Calculated properties

compound	symmetry	system	theory	remark	result
BaSrSi	F-43m	-	MS-B86bl	doubtful: it includes the strain energy of another functional's geometry	E$_{form}$ -0.32 eV/atom
Pb$_3$CdSSe$_3$	Imm2, orthorhombic	2D sheet, N = 2 layers	SCAN	-	calculated smallest valence-to-conduction band gap at the same k-point 1.259 eV
(100) CePd2Si2 surface	I4/mmm	6.2 Å thick film	PBEsol+SOC	-	surface energy per unit area 1.72 J/m²
Nb$_2$Mo$_2$S$_7$Se	P3m1, trigonal	-	HSE06+D3(BJ)	-	electronic density of states near the Fermi level (within about 0.4 eV) 0.282 states/eV per atom
Na$_2$ScSbSeS$_3$	Pm, monoclinic	-	PBEsol	-	polycrystalline longitudinal sound velocity 4.884 km s⁻¹; aggregate shear-wave velocity V$_S$ 2.851 km s⁻¹; Debye temperature (elastic) 337.1 K
KHO(0 1 0) surface	P2$_1$/c, monoclinic	3.9 Å thin film	r²SCAN	-	ionisation energy 4.37 eV
Ga$_4$SiGeTe$_2$	I$\bar{4}$, tetragonal	-	r²SCAN	-	density ρ 5.037 g/cm3; avg. NN distance r$_{NN}$ 2.492 Å; a 5.934 Å; lattice parameter c 11.88 Å; mean bond length at the Ge site for 4-fold coordination 2.436 Å; mean bond length at the Si site for 4-fold coordination 2.402 Å
Au5AgGa	P4/mmm	neutral Au vacancy (12-fold site), 28-atom cell, from the pure elements	r²SCAN	-	defect formation enthalpy ΔH$_f$ 0.64 eV
CuAl6	R-3	-	LDA	-	electronic density of states near the Fermi level (within about 0.4 eV) 0.399 states/eV per atom
Hg3STe2	Cmc21	(010) surface, 7.7 Å film	TASK	-	calculated smallest valence-to-conduction band gap at the same k-point 1.343 eV
intermetallic Ru$_5$Rh$_7$	P2/m, monoclinic	-	PBEsol	-	electronic density of states near the Fermi level (within about 0.4 eV) 1.042 states/eV per atom
ordered FeSi$_{1.75}$Ge$_{0.25}$	Imm2, orthorhombic	-	PBEsol	-	aggregate shear-wave velocity V$_S$ 3.817 km s⁻¹; Debye temperature (elastic) 519.4 K